DFT results

## amorphous SiO2 with 4.1 Si-CH3 per nm², band of the antisymmetric Si-C stretch of CH3 bonded to Si (mixed with the rock of CH3 bonded to Si; motion of the slab's own bonds; one mode per cell), supercell cross-section 1.5 nm²
rev-vdW-DF2 results
remark: such values missed their lab check in r2SCAN+rVV10; one small patch, and a learned potential made the glass
harmonic vibrational wavenumber ν̃: 796 cm^-1